Computed values

Sn2Hg2SeTe3 (I4/mmm); r²SCAN; density of states within about 0.2 eV of the Fermi level 0.316 states/eV per atom